Calculated properties

Task: estimate the r2SCAN result for TaV2C in I4/mmm.
Answer: heat of formation -0.5 eV/atom

Q: What does HSE06 give for orthorhombic Cu₃TaTe₂Se₂ in Cmm2?
A: The computed band-gap energy is 2.0 eV.

Q: What does HSE06, on the structure from r²SCAN+U, of the electrons alone, at long wavelengths give for rhombohedral Ni₂InSbO₆ in R3?
A: The HSE06 refractive index is 2.064 and the birefringence at the HSE06 level is 0.023.

Task: estimate the HSE06 result for marcasite-type FeP₂.
Answer: computed band-gap energy 1.6 eV
As measured, it has a band gap of 0.37 eV.